Calculated properties

DD-PBE0 run on peroxide center from intrinsic hole trapping in amorphous InGaZnO4 (q = +2), localized within a few Å of an O site at the valence band maximum, originally coordinated by two Zn (1.87, 1.90 Å) and one In (2.06 Å), Fermi level at the CBM, referenced to the pristine film (remark: a learned potential made the glass; not checked against measurements, and a related check on crystals missed; one site in one model) finished: formation energy (charge +2) = 4.67 eV
r²SCAN+rVV10 run on AlN(0001) with 0.75 ML NH2 + 0.25 ML NH3 on the surface Al atoms, reaction N-H* + HfCp2Cl2 → N-Hf(C5H5)Cl2* + CpH (with that N pulled off the surface, so that the unit has no bond to the surface; HfCp2Cl2 = dichlorobis(cyclopentadienyl)hafnium), 1.00 nm² surface unit cell (remark: this method missed its lab check on barriers; a higher saddle may lie on the way; a lower path may exist; the polar slab has an unscreened field) finished: activation barrier (from the adsorbed state) = 3.09 eV, transition-state energy (relative to the separated reactants) = 2.33 eV
transition-state theory with Eckart tunneling on ωB97M-V//ωB97X-D3(BJ) run on the gas-phase reaction Si(CH3)3(NHSi(CH3)3) + SiH(OSiH3)3 → Si(CH3)3(Si(OSiH3)3) + Si(CH3)3(NH2), second reactant: a molecular model of a hydride; surface modeled: silica (remark: not checked against measurements) finished: log10 of the rate constant in cm³ molecule⁻¹ s⁻¹ (100 °C, high-pressure limit) = -47.3, log10 of the rate constant in cm³ molecule⁻¹ s⁻¹ (200 °C, high-pressure limit) = -40.9, log10 of the rate constant in cm³ molecule⁻¹ s⁻¹ (300 °C, high-pressure limit) = -36.6, log10 of the rate constant in cm³ molecule⁻¹ s⁻¹ (400 °C, high-pressure limit) = -33.7
r²SCAN+rVV10 run on glassy Na2Si2O5, reaction Si-O + H2O → Si-OH + H-O of one molecule with one Si-O bond, for one 1.57 Å Si–O bond chosen for a low-energy transition state, attacked Si bonded to 4 O, leaving O bonded to 1 Si and 3 Na at 92°, 100° and 147° to that bond (remark: a learned potential made the glass; other bonds change too) finished: zero-point correction to the energy of the molecule beside the bond before it reacts (relative to the free gas and the empty glass) = 0.12 eV
ωB97X-D3(BJ) run on gaseous C6H5Br⁺, doublet, cation of: bromobenzene finished: Hirshfeld charge on the Br atom = 0.30 e, Hirshfeld charge on the C atom that bears no H = 0.06 e, least positive Hirshfeld charge on one CH group = 0.11 e, most positive Hirshfeld charge on one CH group = 0.20 e, Hirshfeld spin population on the Br atom = 0.27, Hirshfeld spin population on the C atom that bears no H = 0.23
optB88-vdW//rev-vdW-DF2 run on AlH3Br surface species on an Al3Ti(110) slab with aluminum termination (remark: the same calculation in rev-vdW-DF2 missed its lab check; some starts fell apart, so it may be short-lived) finished: formation energy (against Al(s), HBr(g) and H2(g)) = -2.31 eV
transition-state theory on HSE06-D3(BJ)//r²SCAN+rVV10 run on NH2/NH-terminated amorphous Si3N4 (4.3 NH2/nm², 4.3 NH/nm²), reaction N-H* + Ru(tmm)(CO)3 → N-Ru(CO)3(tmm·H)* (Ru(tmm)(CO)3 = tricarbonyl(trimethylenemethane)ruthenium) at a full inhibitor layer of 2,2,6,6-tetramethyl-3,5-heptanedione (enol) (bound by Hthd + NH2* → C11H19O2* + NH3; 1.7 per nm²), supercell area 1.16 nm², p_gas = 10 Pa (remark: not checked against measurements; from a constrained structure, not a true saddle; its edge-sharing tetrahedra may be unusually reactive; one patch of a glass that a learned potential made; the slab has a lower form; with estimated vibrations) finished: log10 of the rate constant of the reaction from the adsorbed state in s⁻¹ (250 °C) = -31.1
DD-PBE0 run on single H trapped at an O vacancy in amorphous In–Ga–O with an In:Ga cation ratio of 1:1, 24 electron-trapping sites sampled, Fermi level at the CBM (remark: a learned potential made the glass; not checked against measurements) finished: share of sites whose stable charge is +1 = 88 %, share of sites whose stable charge is -1 = 12 %
r²SCAN+rVV10 run on pristine Pt(111), reaction MoCp2H2 → MoH2(C5H5)* + C5H5* (MoCp2H2 = bis(cyclopentadienyl)dihydridomolybdenum), 1.07 nm² surface unit cell (remark: this method missed its lab check on barriers; a higher saddle may lie on the way; its electronic state is in doubt; the path was followed in a higher electronic state) finished: transition-state energy (relative to the separated reactants) = -2.97 eV
r²SCAN+rVV10 run on polar Pca2₁ Hf0.5Zr0.5O2 containing Mg on 3.12% of cation sites together with compensating O-site vacancies on 1.56% of O sites, ε = -3% (biaxial), (001) film, Zr16Hf15MgO63 SQS supercell, uniform P reversal along the tetragonal-mediated path (remark: not checked against measurements) finished: switching barrier = 53.5 meV per formula unit, energy of the reversed state relative to the start, with the dopants left in place = 14.5 meV per formula unit, spontaneous polarization (half the charge switched along c) = 58.5 μC/cm²
DFT-r2SCAN run on trinickel silicide (Pm-3m), Cl incorporated on the Si sublattice (Cl(Si)) (remark: not checked against measurements) finished: formation energy relative to that of Cl's most stable site (extreme Ni-rich limit, where a native defect costs no energy) = 0.00 eV, formation energy relative to that of Cl's most stable site (extreme Si-rich limit, where a native defect costs no energy) = 0.28 eV, formation energy relative to that of Cl's most stable site (chemical potentials midway between their two extremes) = 0.00 eV
DFT-r2SCAN run on In-Ga-O in the amorphous phase (In:Ga at. ratio 2:1), O atom (bonded to 2 In and 1 Ga; 2.57 Å from the defect) at an O vacancy holding two H (charge 0; as two H on metals; the missing O was bonded to 3 In and 1 Ga; nearest metals Ga at 1.9 Å, In at 2.2 Å, In at 2.3 Å, In at 2.5 Å and In at 3.4 Å) (remark: such values missed their lab check; a learned potential made the glass) finished: quadrupole coupling C_Q of ¹⁷O = 5.56 MHz, field-gradient asymmetry η = 0.39
transition-state theory on PBEsol with r²SCAN+rVV10's prefactor run on isolated Cu(ads) on biaxially strained W(110) (ε = −1.5%, compressive) (remark: not checked against measurements) finished: rate per path of hopping in the easiest direction (25 °C) = 4.2e+06 s⁻¹, rate per path of hopping in the easiest direction (100 °C) = 5e+07 s⁻¹, rate per path of hopping in the easiest direction (250 °C) = 8.4e+08 s⁻¹, rate per path of hopping in the easiest direction (400 °C) = 4e+09 s⁻¹
rev-vdW-DF2//r²SCAN+rVV10 run on clean (10-10) surface of GaN following HF adsorption to a coverage of 9.1 molecules/nm², reaction HF(g) → HF(surface, split or whole), surface unit cell of 0.99 nm² (remark: not checked against measurements; a rebuilt layer, which a real surface needn't reach) finished: mean reaction energy (from zero up to this coverage) = -1.94 eV, mean reaction energy (from 6.1 per nm² up to this coverage) = -0.67 eV
DFT-HSE06 run on polar Pca2₁ ZrO2 containing Er on 12.5% of cation sites together with compensating O-site vacancies on 3.12% of O sites, fully relaxed Zr28Er4O62 supercell, one special quasi-random structure (remark: not checked against measurements; a more distorted form of the stress-free polar phase is lower; 4f levels left out) finished: computed band gap (counting any defect levels) = 5.04 eV
ωB97M(2)//PBE0-D3(BJ) run on gas-phase reaction HfCp2(OiPr)2 → HfCp2(OH)(OiPr) + propene (remark: not checked against measurements) finished: activation enthalpy at 298 K (one step) = 262.4 kJ/mol
HSE06 (partly with r²SCAN force constants) + Boltzmann transport (3- and 4-phonon and isotope scattering) run on zinc-blende CdTe (F-43m) (remark: well above measurements, though those samples conduct poorly) finished: lattice thermal conductivity at 300 K (free paths limited by boundaries to 20 nm) = 1.46 W/(m K), lattice thermal conductivity at 300 K (free paths limited by boundaries to 100 nm) = 2.83 W/(m K), lattice thermal conductivity at 300 K (free paths limited by boundaries to 1000 nm) = 5.03 W/(m K)
DFT-r2SCAN run on Ga-doped monoclinic HfO2 (P21/c) with Ga on 18.8% of cation sites and charge-compensating vacancies on 4.69% of O sites, fully relaxed Hf26Ga6O61 supercell, one special quasi-random structure (remark: not checked against measurements) finished: shortest edge of the pseudocubic cell = 5.103 Å, middle edge of the pseudocubic cell = 5.107 Å, longest edge of the pseudocubic cell = 5.288 Å
r²SCAN+rVV10 run on N3≡Ga• dangling bond near the SiO2/Al0.25Ga0.75N polar-face interfaces, 0.6 Å into the Al0.25Ga0.75N from interface 1, the metal face, (0001), of Al0.25Ga0.75N against SiO2, total charge 0, reaction: among the atoms of Ga• + HF, a step that breaks O-H and forms O-H (remark: one path at one site in one model; not checked against measurements) finished: energy of the final state relative to the neutral dangling bond alone and HF in the gas = -0.73 eV, reaction energy from separated reactants to separated products = 0.40 eV
rev-vdW-DF2 run on single Ga-for-Mo substitution 5.0 Å under the terminating Si plane of tetragonal MoSi2(112) finished: height of Ga above the clean surface's top atoms = -4.93 Å, displacement of Ga from the lattice site = 0.11 Å, distance from Ga to the nearest Si = 2.67 Å, distance from Ga to the nearest Mo = 3.12 Å, Bader charge of Ga = 0.21 e, largest displacement of a host atom = 0.29 Å
HSE06 + transition-state theory with a kT/h prefactor run on missing O atom near the interface of amorphous HfO2 with amorphous In2O3, 1.3 Å into the amorphous In2O3 from interface 1, total charge +2, reaction: H in the O vacancy + H on a nearby anion → the vacancy + H2 (remark: one path at one site in one model; the reactants have a lower arrangement; not checked against measurements) finished: log10 of the zero-point-corrected forward rate per second (at 125 °C) = 7.1, log10 of the zero-point-corrected forward rate per second (at 400 °C) = 9.7
PBEsol + SOC + Landauer transport run on the CsCl-type IrAl(110) / 7 atomic planes of Ti-terminated rock-salt TiN(111) / CsCl-type IrAl(110) junction, listed from the bottom up, matched at 6:10:6 surface cells, strained by up to 1.3%, each crystal's close-packed rows turned from the last one's by 19° then 19° (remark: the same calculation in r2SCAN missed its lab check on sharp joins of pure metals; an idealized interface) finished: specific resistance = 12.8 fΩ m², mean electron reflection probability = 79.6 %, Landauer conductance per area = 0.06214 ×10¹⁵ S/m²
ωB97X-D3(BJ) run on gaseous H2CN⁺, singlet, rearranged, cation of: methaniminyl radical finished: shortest C-H distance = 1.084 Å, C-N distance = 1.130 Å
r²SCAN+rVV10 on r²SCAN geometries run on an extra La atom in amorphous AlN, charge +1, mean over cells (remark: not checked against measurements; a learned potential made the glass; a lower path may be missing) finished: barrier to migrate 10 Å from its lowest site = 4.92 eV
DFT-r2SCAN run on missing O atom near the interface of amorphous Al2O3 with amorphous InGaZn4O7, 0.2 Å into the amorphous InGaZn4O7 from interface 2, total charge +1, reaction: H in the O vacancy → the vacancy + H on a nearby anion (remark: one path at one site in one model; may include a change elsewhere in the stack; the end differs between HSE06 and r2SCAN; only H's modes are counted; not checked against measurements) finished: zero-point correction to the forward barrier (with hydrogen) = -0.060 eV, zero-point correction to the forward barrier (with deuterium) = -0.042 eV, zero-point correction to the reverse barrier (with hydrogen) = -0.213 eV, zero-point correction to the reverse barrier (with deuterium) = -0.151 eV, zero-point correction to the reaction energy (with hydrogen) = 0.153 eV, zero-point correction to the reaction energy (with deuterium) = 0.109 eV
DFT-PBEsol run on polar orthorhombic Hf0.5Zr0.5O2 (space group Pca2_1) with 6.25% of the cations replaced by Ga and 3.12% of the anions replaced by F, stress-free, one Hf15Zr15Ga2O62F2 SQS, monodomain, 1 = long axis, 3 = polarization direction with fluorite as the nonpolar reference (remark: not checked against measurements) finished: piezoelectric constant d33 = -2.0 pm/V, piezoelectric constant d31 = -4.7 pm/V, piezoelectric constant d32 = -2.1 pm/V, piezoelectric constant d15 = -6.1 pm/V, piezoelectric constant d24 = 9.9 pm/V, piezoelectric constant d33,f of a clamped film (along c) = -4.01 pm/V
r²SCAN+rVV10 run on bare Ru(0001), W atom (in F4W; bonded to 4 F, and to Ru of the surface) of the adsorbed product of the step WF5* → WF4* + F* (earlier: WF6 dissociates at its bond to F), coverage 0.99 per nm² (remark: the product may have lower forms) finished: shortest bond length W-F = 1.85 Å, longest bond length W-F = 1.95 Å, bond length W-Ru (to the surface) = 2.28 Å, height above the adsorbate-free surface's top heavy atom = 2.3 Å
r²SCAN ΔSCF on r²SCAN+rVV10 geometries run on bare, unpassivated (110) NiAl, surface Ni atom (bonded to 6 Al and 4 Ni; 0.2 Å below the surface's top heavy atom; one of 8 alike) (remark: its lab check passed, but had no case like this) finished: core-level Ni 2p3/2 binding energy (from the Fermi level, calibrated to one measured line) = 852.50 eV, core-level Ni 2p3/2 binding-energy shift (relative to the substrate's own line) = -0.38 eV, initial-state part of the Ni 2p3/2 shift (relative to the substrate's own line) = -0.31 eV, final-state (screening) part of the Ni 2p3/2 shift (relative to the substrate's own line) = -0.07 eV
LAK on r²SCAN geometries run on Ga-Zn-O in the amorphous phase (Ga:Zn at. ratio 2:1), Ga atom (bonded to 4 O; 3.63 Å from the defect) at an O vacancy holding one H (charge -1; as H on metal; the missing O was bonded to 2 Ga and 1 Zn; nearest metals Ga at 1.4 Å, Zn at 1.5 Å, Ga at 2.1 Å, Zn at 3.1 Å and Ga at 3.3 Å) (remark: such values missed their lab check; a learned potential made the glass; metals trap two of the electrons, and in HSE06 such forms are almost never as stable as charge +1; the sign means little, as η is near 1) finished: quadrupole coupling C_Q of ⁷¹Ga = 18.9 MHz
PBE0-D3(BJ) run on the gas-phase reaction Zn(iPr-amd)(C2H5) → ZnH(iPr-amd) + C2H4, iPr-amd: N,N'-diisopropylacetamidinate finished: magnitude of the transition state's imaginary frequency = 787 cm-1, C-H distance in the transition state (breaking bond) = 1.663 Å, Zn-C distance in the transition state (breaking bond) = 2.107 Å, Zn-H distance in the transition state (forming bond) = 1.666 Å
LAK on r²SCAN geometries run on Ga-Zn-O in the amorphous phase (Ga:Zn at. ratio 5:1), Ga atom (bonded to 5 O; 3.42 Å from the defect) at an O vacancy holding one H (charge -1; as H on metal; the missing O was bonded to 3 Ga; nearest metals Ga at 1.5 Å, Ga at 1.7 Å, Ga at 2.1 Å, Ga at 3.2 Å and Ga at 3.4 Å) (remark: such values missed their lab check; a learned potential made the glass; metals trap two of the electrons, and in HSE06 such forms are almost never as stable as charge +1) finished: quadrupole coupling C_Q of ⁷¹Ga = 12.2 MHz
r²SCAN+rVV10 run on amorphous SiO2 surface at a coverage of 4.1 Si-CH3 groups per nm², C atom (in C5H8O2; bonded to O and 3 C; C-O 1.40 Å, C-C 1.50 to 1.52 Å) of reacted acetylacetone (enol) (turned into C6H11O2 (with CH3 from the slab, on Si)), surface coverage 0.69 nm⁻² (remark: one small patch, and a learned potential made the glass; other products may be lower) finished: height above the adsorbate-free surface's top heavy atom = 2.3 Å